amorphous In-Ga-Zn oxide (In:Ga:Zn = 2:1:3), O atom (bonded to 1 In and 3 Zn; 3.21 Å from the defect) at an O vacancy (charge 0; the missing O was bonded to 1 In, 1 Ga and 2 Zn; nearest metals Ga at 1.7 Å, In at 1.9 Å, Zn at 2.0 Å, Zn at 2.6 Å and Ga at 2.8 Å); r²SCAN (remark: such values missed their lab check; a learned potential made the glass; it may ionize in a larger cell); ¹⁷O quadrupole coupling C_Q (eQV_zz/h) -3.28 MHz; ηQ 0.76
LuSi in Cmcm, #63, off-center N_Si; PBEsol + defect scattering theory (remark: not checked against measurements); direction-averaged residual resistivity per atomic percent in the dilute limit 58.8 μΩ cm per at.%
Pd substituting for W in amorphous WN, site-averaged; r²SCAN (remark: not checked against measurements; a learned potential made the glass; some hops differ from the host atom's; only 2 sites gave a value; sites were chosen for an easy hop of the host's atom); Ea(vacancy hop) − Ea(W self-hop), from barrier difference minus vacancy binding -0.99 eV
NiAl in Pm-3m, Pd on Ni's site at the antiphase boundary on (112), with a shift of 1/2[11-1]; RPBE on r2SCAN geometries (remark: not checked against measurements); ΔE_seg (site adjacent to the fault plane, nearest position, negative = segregation favored) -0.274 eV
breaking of the silicon–silicon bond in SiH(GeH3)2-SiH3 (a molecular model of SiGe) by the HF2⁻ ion in water, associative pathway, 3 additional explicit waters, etchant concentration 1 mol/L; ωB97M-V/C-PCM//B3LYP-D4 (remark: this method missed its lab check; no saddle was found, so a constrained structure stands in for it); free energy of the second transition state (Si–Si bond breaking) with respect to the isolated reactants at 25 °C 115.5 kJ/mol
amorphous oxide with a metal composition of In:Ga:Zn = 5:1:6, In atom (bonded to 6 O; 3.56 Å from the defect) at an O vacancy holding two H (charge 0; as two H on metals; the missing O was bonded to 1 In and 3 Zn; nearest metals Zn at 1.9 Å, Zn at 1.9 Å, In at 2.1 Å, Zn at 2.2 Å and In at 3.6 Å); LAK on r2SCAN geometries (remark: such values missed their lab check, which had only other elements; a learned potential made the glass; the sign means little, as η is near 1); ¹¹⁵In quadrupole coupling C_Q (eQV_zz/h) -170 MHz
surface reaction NH3(ads) → NH2(ads) + H(ads) on Ir(111) precovered with 1.2 ethylcyclopentadienyl groups per nm², surface cell area 1.61 nm²; optB88-vdW//rev-vdW-DF2 (remark: the same calculation in rev-vdW-DF2 missed its lab check on clean surfaces' barriers; the clean surface's cell may differ in width); change in apparent activation energy relative to the clean surface, both measured from the gas phase 0.14 eV
O vacancy near the interface of SiO2 on the polar faces of 4H-SiC, 0.9 Å into the amorphous SiO2 from interface 1, the Si face, (0001), of 4H-SiC against SiO2, total charge 0, reaction: Si-Si + H2O → Si-OH + H-Si; HISS (remark: one path at one site in one model; the bonds that change differ from those named; an end point may not be fully relaxed; more than one step, with one saddle converged; not checked against measurements); barrier for the forward reaction 2.09 eV; Ea,rev 2.57 eV